Calculations on an yttrium–aluminum defect pair (YGe–AlGe) in alpha-quartz germanium dioxide (in its lowest form at each charge) with hybrid DFT (HSE06) (remark: the supercell may bias an open shell's anisotropy; not checked against measurements) yield a change in formation energy per unit tensile biaxial strain in the (001) plane for charge state -1 with the Fermi level at the valence band maximum of -111 meV/%, a rate of change of the formation energy with uniaxial-stress tensile strain along [100], q = -1, Fermi energy at the valence band edge, lowest value over orientations of -70 meV/% and a max. dE_f/dε over orientations (uniaxial stress ∥ [100], tensile ε > 0, q = -1, EF = E_VBM) of -7 meV/%.
Calculations on a silicon–carbon defect pair (SiAl–CO) in alpha-alumina in R-3c, no. 167 (in its lowest form at each charge) with DD-r2SCAN (remark: the supercell may bias an open shell's anisotropy; not checked against measurements) yield a slope of the defect formation energy versus biaxial strain in the (001) plane (tensile positive) for charge state 0 of -83 meV/%, a lowest slope of formation energy vs. tensile strain among defect orientations, uniaxial stress along [100], charge 0 of -44 meV/% and a strain sensitivity of the defect formation energy under [100] uniaxial tensile stress, signed maximum over orientations (q = 0) of -22 meV/%.
With hybrid DFT (HSE06), we obtain for P on Si's site next to a vacancy of Si in ZrSiO4 in I41/amd (in its lowest form at each charge) (remark: the supercell may bias an open shell's anisotropy; not checked against measurements) a slope of the defect formation energy versus biaxial strain in the (001) plane (tensile positive) for charge state 0 of -131 meV/%, a lowest slope of formation energy vs. tensile strain among defect orientations, uniaxial stress along [100], charge 0 of -118 meV/% and a strain sensitivity of the defect formation energy under [100] uniaxial tensile stress, signed maximum over orientations (q = 0) of -7 meV/%.
Calculations on Fe on Ga's site next to Ge on Ga's site in beta-Ga2O3 in C2/m (in its lowest form at each charge) with DD-r2SCAN (remark: the supercell may bias an open shell's anisotropy; not checked against measurements) yield a change in formation energy per unit tensile biaxial strain in the (001) plane for charge state +1 with the Fermi level at the valence band maximum of -13 meV/% and a formation energy strain slope, uniaxial tension ∥ [100], q = +1, EF − E_VBM = 0 of -9 meV/%.
Calculations on a niobium–magnesium defect pair (NbZr–MgZr) in monoclinic zirconia in P21/c, no. 14 (in its lowest form at each charge) with DFT (r2SCAN) (remark: the supercell may bias an open shell's anisotropy; not checked against measurements) yield a change in formation energy per unit tensile biaxial strain in the (001) plane for charge state -2 with the Fermi level at the valence band maximum of 0 meV/% and a formation energy strain slope, uniaxial tension ∥ [100], q = -2, EF − E_VBM = 0 of -73 meV/%.
With DD-r2SCAN, we obtain for a mercury-on-tin substitution (HgSn) in cassiterite (tin dioxide) (in its lowest form at each charge) (remark: the supercell may bias an open shell's anisotropy; not checked against measurements) a change in formation energy per unit tensile biaxial strain in the (001) plane for charge state -1 with the Fermi level at the valence band maximum of -72 meV/% and a formation energy strain slope, uniaxial tension ∥ [100], q = -1, EF − E_VBM = 0 of -14 meV/%.
Calculations on La on Hf's site next to Nb on Hf's site in monoclinic HfO2 in P21/c (in its lowest form at each charge) with DFT (r2SCAN) (remark: the supercell may bias an open shell's anisotropy; not checked against measurements) yield a change in formation energy per unit tensile biaxial strain in the (001) plane for charge state -1 with the Fermi level at the valence band maximum of -266 meV/% and a formation energy strain slope, uniaxial tension ∥ [100], q = -1, EF − E_VBM = 0 of -117 meV/%.
With HSEsol, we obtain for C on O's site next to interstitial Cu in alpha-quartz SiO2 in P3221 (in its lowest form at each charge) (remark: the supercell may bias an open shell's anisotropy; not checked against measurements) a slope of the defect formation energy versus biaxial strain in the (001) plane (tensile positive) for charge state 0 of -104 meV/%, a lowest slope of formation energy vs. tensile strain among defect orientations, uniaxial stress along [100], charge 0 of -64 meV/% and a strain sensitivity of the defect formation energy under [100] uniaxial tensile stress, signed maximum over orientations (q = 0) of -37 meV/%.
Calculations on an oxygen–hafnium defect pair (O_i–Hf_In) in bixbyite indium oxide (in its lowest form at each charge) with DFT (r2SCAN) (remark: the pair may not be bound; the supercell may bias an open shell's anisotropy; not checked against measurements) yield a minimum dE_f/dε over defect orientations for biaxial tensile strain in the (001) plane, q = +2, EF at the VBM of -123 meV/%, a maximum dE_f/dε over defect orientations for biaxial tensile strain in the (001) plane, q = +2, EF at the VBM of -56 meV/%, a rate of change of the formation energy with uniaxial-stress tensile strain along [110], q = +2, Fermi energy at the valence band edge, lowest value over orientations of -66 meV/% and a max. dE_f/dε over orientations (uniaxial stress ∥ [110], tensile ε > 0, q = +2, EF = E_VBM) of -9 meV/%.
With DD-r2SCAN, we obtain for a rhenium-on-magnesium substitution (ReMg) in cubic magnesium oxide (MgO) in Fm-3m, no. 225 (in its lowest form at each charge) (remark: the supercell may bias an open shell's anisotropy; not checked against measurements) a lower bound over defect orientations of the formation energy change per unit tensile biaxial strain in the (001) plane, defect charge 0 of -71 meV/%, a maximum dE_f/dε over defect orientations for biaxial tensile strain in the (001) plane, charge state 0 of -38 meV/%, a lowest slope of formation energy vs. tensile strain among defect orientations, uniaxial stress along [110], charge 0 of -33 meV/% and a strain sensitivity of the defect formation energy under [110] uniaxial tensile stress, signed maximum over orientations (q = 0) of -18 meV/%.
Calculations on a silicon–fluorine defect pair (SiHf–FO) in tetragonal hafnium silicate (HfSiO4) in I41/amd, no. 141 (in its lowest form at each charge) with DD-r2SCAN (remark: the supercell may bias an open shell's anisotropy; not checked against measurements) yield a slope of the defect formation energy versus biaxial strain in the (001) plane (tensile positive) for charge state 0 of -6 meV/%, a lowest slope of formation energy vs. tensile strain among defect orientations, uniaxial stress along [100], charge 0 of -40 meV/% and a strain sensitivity of the defect formation energy under [100] uniaxial tensile stress, signed maximum over orientations (q = 0) of 35 meV/%.